CH3CH(a) → CH3C(a) + H(a) on the Ir(211) facet; rev-vdW-DF2; length of the breaking C-H bond in the transition state: 1.38 Å; absolute value of the transition-state imaginary frequency, frozen slab: 494 cm-1; q_Bader(ads) at the TS: -0.13 e; ZPVE correction to the forward barrier height: -0.12 eV
a-In-Ga-Zn-O (In:Ga:Zn = 3:1:1) containing an H_i defect; DD-PBE0 (remark: a learned potential made the glass; not checked against measurements; leaves out levels buried in the valence band; some of its traps are shallow in r2SCAN, and may ionise in a larger cell); standard deviation over sites of the filled Kohn-Sham defect level (charge -1, as a hydroxyl beside two trapped electrons): 0.40 eV
otherwise hydrogen-covered (0001) face of GaN subjected to −3.0% strain parallel to the surface, reaction NH2* + H* → NH3(g) (recombinative desorption) at two neighbouring top atoms (Ga-NH2 and Ga-H), H on 3 of every 4 surface atoms, 0.99 nm² slab cell; ωB97M-V//r2SCAN+rVV10 (remark: r2SCAN+rVV10 missed its lab check on barriers; the surface rearranged as it relaxed); activation energy: 2.03 eV; ΔE‡_rev (adsorbed products): 0.58 eV; overall energy barrier including desorption (largest rise from any state to a later one): 3.25 eV
gas-phase reaction GaH2(NMe2) → GaH2 + NMe2; PBE0-D3(BJ) (remark: not checked against measurements); bond dissociation enthalpy (BDE) at 298 K: 324.2 kJ mol⁻¹; entropy of reaction, ΔS_rxn (T = 298 K, P = 1 bar): 181 J/(mol K)
the gas-phase dissociative electron attachment e⁻ + CF3CH=CHCF3 → CF3CHCH⁻ + CF3, parent molecule: (E)-1,1,1,4,4,4-hexafluoro-2-butene; PBE0-D3(BJ)//ωB97X-D3(BJ) (remark: not checked against measurements); thermodynamic threshold energy at 0 K: 3.03 eV
reaction of adsorbed TaNI3 with adsorbed H to form adsorbed TaNI2 and HI on the N-terminated (10-11) surface of ε-TaN; harmonic transition-state theory on r2SCAN+rVV10//rev-vdW-DF2 (remark: the same calculation in rev-vdW-DF2 missed its lab check on barriers; the barrier may be too low, as DFT didn't follow the whole path; the saddle is mainly another motion than the bond's breaking); log10 of the forward rate constant in s⁻¹ at 200 °C, per site at unit coverages: -15.2; log10 of the forward rate constant in s⁻¹ at 300 °C, per site at unit coverages: -10.1; log10 of the forward rate constant in s⁻¹ at 400 °C, per site at unit coverages: -6.5; lg(k_rev/s⁻¹) at 300 °C, site-normalised, unit coverages: 5.4
amorphous Ga-Zn mixed oxide with a molar Ga-to-Zn ratio of 2:1, O atom (bonded to 2 Ga and 1 Zn; 2.96 Å from the defect) at an O vacancy (charge +2; the missing O was bonded to 2 Ga and 1 Zn; nearest metals Zn at 2.6 Å, Ga at 2.9 Å, Ga at 3.0 Å, Ga at 3.1 Å and Ga at 3.2 Å); LAK on r2SCAN geometries (remark: such values missed their lab check; a learned potential made the glass); NQCC C_Q for ¹⁷O: 5.18 MHz
a single Sb adatom on Ag(111); RPBE (remark: the same calculation in r2SCAN+rVV10 missed its lab check on barriers); hopping barrier along the easiest diffusion direction: 0.054 eV
monoclinic zirconia, v_O–F_O center, charge 0, spin 1/2, on the O site with 4 Zr at a mean 2.21 Å and the O site with 3 Zr at a mean 2.09 Å, about C1 symmetry, nucleus: Zr with 6 O at 2.06 to 2.26 Å, 3.34 Å from the atom with the most spin; DD-PBE0 on HSE06 geometries (remark: hardly checked against measurements for such a metal; much of the isotropic part may be the PAW potential's error; the isotropic part is numerically unsure by about 3 MHz; the orbital term is left out, and may be large; the isotropic part lacks core polarization); isotropic component of the ⁹¹Zr hyperfine tensor: -9.43 MHz
perovskite SrTiO3 with 4 Ca for Sr in 8 formula units, one quasi-random cell, (110) film at +2% biaxial strain, space group P1, pseudocubic axes a ≤ b, single domain at 0 K and fixed strain; r2SCAN+rVV10 with PBEsol's Born charges and ε∞ (remark: this method missed its lab check; the perovskite cell's tilts and polarity may come from its cation order; for one orientation of the dopants; the cell is polar, so this may be a frozen ferroelectric's response; omits the quantum motion that keeps real SrTiO3 non-polar); large-signal out-of-plane permittivity over ±1 MV/cm: 106; electric-field-induced polarisation at 1 MV/cm along the stiffer of the two film-normal directions: 7.19 μC cm⁻²; ESD (1 MV/cm, field normal to film, stiffer sense): 3.48 J/cm³
the reaction SiF* + H* → HF* + Si* on Si/Ti-terminated C54-TiSi2(131) (axes a < b < c); rev-vdW-DF2 (remark: this method missed its lab check; only an estimate, as no saddle converged); E_TS − E_IS, with the reactants adsorbed separately as the initial state: 0.64 eV
an isolated pair of neutral Y and W atoms, lowest electronic state found, head-on collision, by centre-of-mass energy; scalar-relativistic ωB97M-V (remark: not checked against measurements; lacks spin-orbit coupling, which matters here); internuclear separation at closest approach for E = 1 eV: 1.877 Å; internuclear separation at closest approach for E = 3 eV: 1.784 Å; internuclear separation at closest approach for E = 10 eV: 1.621 Å; internuclear separation at closest approach for E = 30 eV: 1.420 Å; internuclear separation at closest approach for E = 100 eV: 1.171 Å